DFT results

Q: What does PBEsol give for a neutral niobium vacancy defect (Vac_Nb) in Ba3MnNb2O9 in P-3m1, trigonal (30-atom simulation cell)?
A: The net spin moment of the cell is 5 μB and the largest spin moment on one atom is 2.421 μB.

Q: What does r2SCAN give for an yttrium-on-cadmium substitution (Y_Cd) in wurtzite-stannite Cu2CdSiS4 (1 in every 4 substituted)?
A: The net spin moment of the cell is 0.926 μB and the largest spin moment on one atom is 0.257 μB.